DFT results

Formula & Method & Work of separation [J/m²] & Work of adhesion (at most twice the metal's surface energy) [J/m²] & Contact angle [degrees] & Spacing [Å] \\
\hline
Ni2B(101)/K(110) interface & r2SCAN+rVV10 & 1.31 & 0.26 & 0 & 2.31 \\